First-principles data

1. first transition state in the aqueous cleavage of the Si-H bond of SiF3-H by acid hydrolysis with H3O⁺, 3 further explicit waters, etchant at 1 mol/L, associative path; at this point: 2 Si-O bonds form and H transfer: ωB97M-V/SMD//B3LYP-D4 Si-H WBO (bond to leaving group) 0.83, IAO atomic charge at the Si centre 1.75 e, leaving H atom charge (IAO) -0.25 e
2. fourth transition state in the aqueous oxidation of the Si-H bond of SiH(NH2)2-H (a cluster model of hydrogen-rich nitride or polysilazane) by HO2⁻, 3 further explicit waters, etchant at 1 mol/L, multistep oxidation; at this point: H-O forms, Si-H breaks, O-O breaks and H transfer: ωB97M-V/SMD//B3LYP-D4 (remark: probably too high, as this functional overestimates saddles with a long O-O bond) Si-H WBO (bond to leaving group) 0.53, IAO atomic charge at the Si centre 1.34 e, leaving H atom charge (IAO) -0.22 e
3. first transition state in the aqueous oxidation of the Si-H bond of SiH2(CH3)-H (a cluster model of hydrogen-rich SiC or SiCO) by peracetic acid, 3 further explicit waters, etchant at 1 mol/L, multistep oxidation; at this point: Si-O forms: ωB97M-V/SMD//B3LYP-D4 Si-H WBO (bond to leaving group) 0.93, IAO atomic charge at the Si centre 0.84 e, leaving H atom charge (IAO) -0.17 e, Wiberg index of the developing Si···O bond 0.14
4. second transition state in the aqueous cleavage of the Si-H bond of Si(SiH3)3-H (a cluster model of silicon) by OH⁻, 2 further explicit waters, etchant at 1 mol/L, associative path; at this point: Si-H breaks: ωB97M-V/SMD//B3LYP-D4 Si-H WBO (bond to leaving group) 0.14, IAO atomic charge at the Si centre 0.53 e, leaving H atom charge (IAO) -0.43 e
5. the second transition state in the aqueous cleavage of the Si-H bond of Si(SiH3)F2-H (a cluster model of silicon) by HF with H3O⁺, 3 further explicit waters, etchant at 1 mol/L, its parts already together, associative path; at this point: Si-H breaks and H transfer: ωB97M-V/SMD//B3LYP-D4 Si-H WBO (bond to leaving group) 0.38, IAO atomic charge at the Si centre 1.51 e, leaving H atom charge (IAO) -0.27 e
6. first transition state in the aqueous cleavage of the Si-H bond of Si(OSiH3)(SiH3)2-H (a cluster model of silicon's native oxide) by water (helped by H3PO4), 3 further explicit waters, etchant at 1 mol/L, associative path; at this point: Si-O forms: ωB97M-V/SMD//B3LYP-D4 Si-H WBO (bond to leaving group) 0.82, IAO atomic charge at the Si centre 0.72 e, leaving H atom charge (IAO) -0.21 e, Wiberg index of the developing Si···O bond 0.41
7. the intermediate in the aqueous cleavage of the Si-H bond of Si-H on the dimer of a nine-atom cage cut from Si(100) and capped with H (a cluster model of silicon) by F⁻, 3 further explicit waters, etchant at 1 mol/L, associative path; at this point: adduct: ωB97M-V/SMD//B3LYP-D4 Si-H WBO (bond to leaving group) 0.90, IAO atomic charge at the Si centre 0.37 e, leaving H atom charge (IAO) -0.14 e, WBI(Si–F, new bond) 0.25
8. second transition state in the aqueous oxidation of the Si-H bond of Si(SiH3)F2-H (a cluster model of silicon) by H2O2 with HF, 3 further explicit waters, etchant at 1 mol/L, its parts already together, multistep oxidation; at this point: H-O forms, Si-H breaks, O-O breaks and H transfer: ωB97M-V/SMD//B3LYP-D4 Si-H WBO (bond to leaving group) 0.62, IAO atomic charge at the Si centre 1.37 e, leaving H atom charge (IAO) -0.21 e
9. second intermediate in the aqueous cleavage of the Si-H bond of Si(OSiH3)(SiH3)2-H (a cluster model of silicon's native oxide) by HF with H3O⁺, 3 further explicit waters, etchant at 1 mol/L, its parts already together, associative path; at this point: adduct: ωB97M-V/SMD//B3LYP-D4 Si-H WBO (bond to leaving group) 0.92, IAO atomic charge at the Si centre 0.67 e, leaving H atom charge (IAO) -0.15 e, WBI(Si–F, new bond) 0.27